DFT results

Q: What does phonons alone in r²SCAN, at 300 K give for Al1 C1 Y1 [Cmcm]?
A: The 300 K mean free path of conduction electrons is 20.1 nm.

Task: estimate the r²SCAN+rVV10 result for As1 K2 S3 Tl1 [P213].
Answer: B0 18 GPa

Q: What does r²SCAN+rVV10 give for Bi1 Br1 Po1 [P-3m1]?
A: The net magnetization is 0.00 μB per atom.

Q: What does hybrid DFT (HSE06) give for K1 N3 [P4/mmm]?
A: The calculated energy gap is 4.87 eV.